Calculations on a (100)-oriented tetragonal SrCuCrAs$_{2}$ surface (#119) (slab thickness = 6.0 Å) with DFT (r2SCAN) yield a DOS near E$_{F}$ (about ±0.2 eV) of 0.374 states/eV per atom, a DOS spin polarization near E$_{F}$ of 89.55 % and a largest single-site spin moment (m$_{max}$) of 3.326 μ_B.

With hybrid DFT (HSE06), we obtain for a film with its surfaces parallel to the (110) planes of Ta$_{2}$NbRu$_{2}$Cu (approx. thickness 8 Å, Co instead of the outermost Ru) a DOS near E$_{F}$ (about ±0.2 eV) of 0.454 states/eV per atom.